First-principles data

NaTi<sub>2</sub>SbO<sub>6</sub> (P4mm) was studied in r2SCAN+U, where its cell volume per atom equals 12.8 Å3/atom.

bismuth orthoborate (BiBO<sub>3</sub>) (R3m) was studied in hybrid DFT (HSE06), where its calculated minimum direct band gap equals 4.86 eV.

ScPtBe (P6<sub>3</sub>/mmc) (non-spin-polarized) was studied in DFT (r2SCAN), where its compression modulus equals 124 GPa.

Within r2SCAN+rVV10, K<sub>2</sub>GeBr<sub>6</sub> (Fm-3m) is found to have a shear modulus G of 9 GPa and a Young's modulus (Y) of 24 GPa.

Within r2SCAN+rVV10, Al3SbTe6 (P31m) is found to have a cell volume per atom of 33.8 Å3/atom.

Within DFT (r2SCAN), Ta10W5Re3Sn2 (R-3m) is found to have a compression modulus of 246 GPa.

Cr<sub>2</sub>SiB<sub>2</sub> (Cmmm) was studied in DFT (r2SCAN), where its compression modulus equals 291 GPa.

Within r2SCAN+rVV10, Bi4SnTe7 (P3m1) is found to have an E<sub>f</sub> of -0.27 eV atom⁻¹. When Bi4SnTe7 (P-3m1) is measured, the formation enthalpy is -255.8 kJ/mol (298 K, EMF).

PbYCl<sub>5</sub> (C2/c) was studied in r2SCAN+rVV10, where its D<sub>calc</sub> equals 3.59 g/cm³, its E<sub>compound</sub> − E<sub>competing</sub> phases equals 90 meV per atom and its cohesive energy equals 4.08 eV atom⁻¹.

Within DFT (r2SCAN), HgRh<sub>2</sub>SnSe<sub>4</sub> (P2/m) is found to have an E<sub>f</sub> of -0.30 eV atom⁻¹.

strontium mononitride (SrN) (Immm) was studied in DFT (r2SCAN), where its net magnetic moment μ equals 0.00 μB per atom.

AgCuAl<sub>2</sub>S<sub>4</sub> (I-4) was studied in r2SCANh, where its E<sub>f</sub> equals -0.97 eV atom⁻¹.